1. C8H7NO2 [P21], at 1 GPa: PET-MAD-S 1.6+D3(BJ) (machine-learned potential) (remark: without LO-TO splitting) maximum zone-center phonon frequency (no LO-TO splitting) 3406 cm⁻¹
2. WMo2S2Se4 [Cm]: HSE06+D3 theoretical electronic band gap 1.6 eV
3. Nb7Mo [I4/mmm]: optB86b-vdW mean density of states in a window of roughly ±0.2 eV centred on E_F 1.329 states/eV per atom
4. Zr2TaMn3 [P4/mmm]: WC mean density of states in a window of roughly ±0.2 eV centred on E_F 0.929 states/eV per atom, spin polarization near the Fermi level -19.52 %